First-principles data

DFT (r2SCAN) predicts that Ca₂Au₃Ga₅(101) surface (Ibam, no. 72) has a r2SCAN energy change on adsorption of H₂O without dissociation of -0.80 eV.
DFT (r2SCAN) predicts that Ti₄TaN₄(001) surface (I4/m, no. 87) has a r2SCAN energy change on adsorption of H₂O without dissociation of -0.62 eV.